## Fr2Cs2CuBr3 (Cmmm)
LDA results
remark: doubtful: it includes the strain energy of another functional's geometry
enthalpy of mixing ΔH_mix from the Cmmm end members Fr4CuBr3 and Cs4CuBr3: -0.857 meV per atom